GaAl₇N₈ (#8), Sb_{Al} defect, ordered alloy, Wyckoff position 4b, coordinated by 4 N at an average distance of 1.89 Å
functional: r2SCAN with HSE06 band edges
remark: an unsure finite-size correction; the host's gap may be too narrow
charge-state transition level (+/2+) referenced to the VBM: 3.04 eV
charge-state transition level (+/2+) under the CBM: 2.19 eV

baddeleyite-type hafnium oxide, Oᵢ defect, N↑ − N↓ equivalent to 1 μB at q = -1 and 0 μB at q = -2
functional: DD-r2SCAN
remark: one charge is never the lowest (negative U)
charge-state transition level (2-/-) referenced to the VBM: 2.58 eV
charge-state transition level (2-/-) under the CBM: 4.00 eV

cubic yttrium oxide (#206), W_{Y} defect, 8a site, CN = 6 (O), d_avg = 2.28 Å
functional: HSE06
remark: spin-orbit coupling matters here, and is left out; less sure for a partly filled d or f shell; a charge may not be stable; the carriers may be the host's own; the host's gap may be too narrow
charge-state transition level (-/0) referenced to the VBM: 5.55 eV
charge-state transition level (-/0) under the CBM: 0.11 eV

β-silicon nitride, Mg_{Si}-V_{N} complex, 3-coordinate N site, mean N–Si bond length 1.73 Å, spin-only moments 0 μB (charge -1) and 1 μB (charge -2)
functional: DD-r2SCAN
charge-state transition level (2-/-) referenced to the VBM: 4.85 eV
charge-state transition level (2-/-) under the CBM: 2.10 eV

ceria (CeO2) (Fm-3m), interstitial F
functional: HSE06
remark: r2SCAN misplaces the host's 4f levels; a lower state may be missing; the guest may have taken a host atom's site; the host's gap may be too narrow; this method missed its lab check
charge-state transition level (+/3+) referenced to the VBM: 1.19 eV
charge-state transition level (+/3+) under the CBM: 2.44 eV
charge-state transition level (-/+) referenced to the VBM: 1.72 eV
charge-state transition level (-/+) under the CBM: 1.91 eV

Se-substitutional Ag in freestanding ML 2H-WSe₂
functional: HSE06
remark: such values missed their lab check
charge-state transition level (0/+) referenced to the VBM: 0.72 eV
charge-state transition level (0/+) under the CBM: 1.36 eV
ε(+1/0) vs. vacuum: -4.76 eV
charge-state transition level (-/0) referenced to the VBM: 1.67 eV
charge-state transition level (-/0) under the CBM: 0.40 eV
ε(0/-1) vs. vacuum: -3.80 eV

polar orthorhombic zirconia, Ce_{Zr} defect
functional: HSE06
remark: less sure for a partly filled d or f shell; a charge may not be stable; the carriers may be the host's own; the host's gap may be too narrow; not checked against measurements
charge-state transition level (3-/-) referenced to the VBM: 5.27 eV
charge-state transition level (3-/-) under the CBM: 0.25 eV

3C-carborundum, Er dopant on a C site
functional: HSE06
remark: a less sure level; not checked against measurements; 4f levels left out
charge-state transition level (2+/3+) referenced to the VBM: 1.08 eV
charge-state transition level (2+/3+) under the CBM: 1.15 eV

alpha-quartz silica (#154), Be_{Si} defect, N↑ − N↓ equivalent to 1 μB at q = +1 and 0 μB at q = 0
functional: DD-r2SCAN
remark: the same atoms are lower as another defect; the spin is unsure
charge-state transition level (0/+) referenced to the VBM: 2.31 eV
charge-state transition level (0/+) under the CBM: 8.27 eV

Mo-substitutional Re in freestanding ML 2H-MoSe₂
functional: rev-vdW-DF2
remark: such values missed their lab check
charge-state transition level (0/+) referenced to the VBM: 1.01 eV
charge-state transition level (0/+) under the CBM: 0.48 eV
ε(+1/0) vs. vacuum: -4.52 eV
charge-state transition level (-/0) referenced to the VBM: 1.64 eV
charge-state transition level (-/0) under the CBM: -0.14 eV
ε(0/-1) vs. vacuum: -3.90 eV

CuAu-ordered GaAlAs2 (P-4m2), interstitial Cu, an ordered alloy
functional: DD-RSH-CAM
remark: a lower state may be missing; a less sure level; may be too deep; less sure for a partly filled d or f shell; this method missed its lab check
charge-state transition level (0/+) referenced to the VBM: 1.77 eV
charge-state transition level (0/+) under the CBM: 0.26 eV

sinoite (disilicon dinitride oxide), P_{O} defect
functional: r2SCAN with HSE06 band edges
remark: the host's gap may be too narrow; this method missed its lab check
charge-state transition level (0/+) referenced to the VBM: 1.15 eV
charge-state transition level (0/+) under the CBM: 5.47 eV
charge-state transition level (-/0) referenced to the VBM: 3.06 eV
charge-state transition level (-/0) under the CBM: 3.55 eV

zircon-type ZrSiO₄, Wᵢ defect
functional: DD-RSH-CAM
remark: a lower state may be missing; spin-orbit coupling matters here, and is left out; less sure for a partly filled d or f shell; an unsure finite-size correction; this method missed its lab check
charge-state transition level (5+/6+) referenced to the VBM: 2.22 eV
charge-state transition level (5+/6+) under the CBM: 5.76 eV

adatom of O on free-standing puckered monolayer SnS
functional: rev-vdW-DF2
remark: one charge is never the lowest in HSE06 (negative U); such values missed their lab check
charge-state transition level (0/+) referenced to the VBM: -0.16 eV
charge-state transition level (0/+) under the CBM: 1.66 eV
ε(+1/0) vs. vacuum: -4.95 eV
charge-state transition level (-/0) referenced to the VBM: 1.23 eV
charge-state transition level (-/0) under the CBM: 0.27 eV
ε(0/-1) vs. vacuum: -3.56 eV

α-alumina (#167), P_{Al} defect, N↑ − N↓ equivalent to 0 μB at q = 0 and 1 μB at q = -1
functional: HSE06
charge-state transition level (-/0) referenced to the VBM: 6.11 eV
charge-state transition level (-/0) under the CBM: 2.00 eV

wurtzite gallium nitride, Zn_{Ga} defect, lowest-energy configuration for each charge state
functional: r2SCAN
remark: not checked against measurements
charge-state transition level (-/0) referenced to the VBM: 0.25 eV
dε(0/-1)/dP, referenced to the VBM: 2 meV/GPa
shift per unit pressure of the (0/-1) trap depth measured from the conduction band edge, EC − ET: 33 meV/GPa
experiment: GaN (P63mc): defect level above the valence band 1.42 eV (for Zn, acceptor, deepest of four Zn levels, low-temperature photoluminescence)

wurtzite cadmium sulfide, Y_{Cd} defect
functional: HSE06 + a hydrogenic model with r2SCAN's band mass
remark: this method missed its lab check
charge-state transition level (0/+) referenced to the VBM: 2.20 eV
charge-state transition level (0/+) under the CBM: 0.03 eV

interstitial atom of S sitting inside the free-standing Janus 2H-MoSSe monolayer
functional: HSE06
remark: the same atoms are lower as another defect; such values missed their lab check
charge-state transition level (-/0) referenced to the VBM: 2.21 eV
charge-state transition level (-/0) under the CBM: -0.10 eV
ε(0/-1) vs. vacuum: -3.86 eV

diamond cubic silicon, N_{Si}-Oᵢ complex, lowest-energy configuration for each charge state
functional: HSE06
charge-state transition level (-/0) referenced to the VBM: 0.95 eV
dε(0/-1)/dP, referenced to the VBM: -19 meV/GPa
shift per unit pressure of the (0/-1) trap depth measured from the conduction band edge, EC − ET: 1 meV/GPa

rutile SnO2 (P42/mnm), Y on Sn's site
functional: HSE06
remark: a lower state may be missing; a charge may not be stable; the carriers may be the host's own; the host's gap may be too narrow; not checked against measurements
charge-state transition level (0/+) referenced to the VBM: 0.08 eV
charge-state transition level (0/+) under the CBM: 2.78 eV

H_Se defect in a free-standing GaSe monolayer
functional: dielectric-dependent range-separated hybrid r2SCAN
remark: such values missed their lab check
charge-state transition level (0/+) referenced to the VBM: 1.81 eV
charge-state transition level (0/+) under the CBM: 1.92 eV
ε(+1/0) vs. vacuum: -4.98 eV
charge-state transition level (-/0) referenced to the VBM: 2.01 eV
charge-state transition level (-/0) under the CBM: 1.73 eV
ε(0/-1) vs. vacuum: -4.79 eV

HfZrO4 (Cmmm), interstitial Zn
functional: DD-RSH-CAM
remark: a lower state may be missing; a less sure level; a charge may not be stable; this method missed its lab check
charge-state transition level (+/2+) referenced to the VBM: 5.81 eV
charge-state transition level (+/2+) under the CBM: 0.64 eV
charge-state transition level (0/+) referenced to the VBM: 6.01 eV
charge-state transition level (0/+) under the CBM: 0.44 eV

S-substitutional Fe in freestanding ML 2H-MoS₂
functional: r2SCAN+rVV10 with spin–orbit coupling
remark: such values missed their lab check
charge-state transition level (0/+) referenced to the VBM: 0.59 eV
charge-state transition level (0/+) under the CBM: 1.14 eV
ε(+1/0) vs. vacuum: -5.53 eV
charge-state transition level (-/0) referenced to the VBM: 1.59 eV
charge-state transition level (-/0) under the CBM: 0.14 eV
ε(0/-1) vs. vacuum: -4.54 eV

diamond-cubic Ge (Fd-3m), O on Ge's site
functional: r2SCAN with HSE06 band edges
remark: an unsure finite-size correction; a charge may not be stable; not converged with the cell's size; spin-orbit coupling matters here, and is left out; a less sure level; this method missed its lab check
charge-state transition level (2-/-) referenced to the VBM: 0.61 eV
charge-state transition level (2-/-) under the CBM: 0.15 eV